With rSCAN, we obtain for Ti2VTa3Ge3 (Amm2) (remark: doubtful: it includes the strain energy of another functional's geometry) an energy of mixing from TiTaGe and VTaGe in the P-62m structure of 31.77 meV/atom.